Crystal & Space group & Case & Method & Remark & Calculated band gap [eV] \\
\hline
RbCrS₂ & R3m, #160 & under biaxial strain of -2% in the (101̄0) plane & PBEsol0 & doubtful: the step to a band edge, which was taken from another method's bands, may not hold here & 3.0 \\
TiPt2S2Se4 & P3m1 & at 4 GPa & rVV10 & - & 0.0 \\
RbMg₄P₂Bi & R3̄m, #166 & - & hybrid DFT (HSE06) & - & 1.5 \\
Mg₂Cd₃Se₂Te₃ & Imm2, #44 & at 2 GPa & hybrid DFT (HSE06) & - & 2.0 \\